Compound	Symmetry	Case	Functional	Remark	Result
HfZr2S6	P-3m1	-	WC	doubtful: it includes the strain energy of another functional's geometry	energy of formation -1.49 eV per atom
TaNbC2	C2/m	-	PET-OMat-S (machine-learned potential)	-	volume 11.3 Å³ per atom
CuGaOSe	R3m	1.5 GPa	PBEsol	-	volume 15.8 Å³ per atom
Ag2CO3 (silver carbonate)	C2/m	-	RPBE	-	mean electron mass 0.51 electron masses
Pb3Ge2Te5	R-3m	-	PET-OMat-S (machine-learned potential)	-	volume 31.9 Å³ per atom
GaY2N3	P3m1	-	GW (G₀W₀@PBE)	-	calculated band gap 1.65 eV
Pb2SnTiS6	Amm2	-	PBEsol	-	volume 27.2 Å³ per atom
Sb2Te2S	-	nanosheet	PBEsol	doubtful: it includes the strain energy of another functional's geometry	energy of formation -0.15 eV per atom